Calculated properties

| formula | space group | theory | result |
|---|---|---|---|
| HfWOs | Cmmm | GGA-PBE | formation energy per atom -0.38 eV atom⁻¹ |
| RaYMn$_{2}$O$_{5}$ | P222$_{1}$ | r²SCAN | V/N 13.7 Å3/atom |
| CaCdB$_{2}$O$_{5}$ | Pc | a fit to the RPA's screening (on r2SCAN's bands) | range-separation parameter μ 1.44 Å⁻¹ |
| NaLiGa2S4 | I-4 | HSEsol | magnetic moment per atom 0.00 Bohr magnetons per atom |
| carbon tetrachloride | I$\bar{4}$2m | r2SCAN+rVV10 | calculated density 2.09 g cm⁻³; E$_{hull}$ (compound itself excluded from the hull) -30 meV per atom; cohesive energy (E$_{coh}$) 2.90 eV atom⁻¹ |
| La$_{2}$BeP$_{4}$ | I$\bar{4}$2d | r²SCAN | electronic part of the relative permittivity at the r²SCAN level 17.46 |
| Na2Ge3O6 | R-3 | r²SCAN | magnetic moment per atom 0.00 Bohr magnetons per atom |
| ScSiTe3 | R-3 | HSE | calculated bandgap 1.22 eV |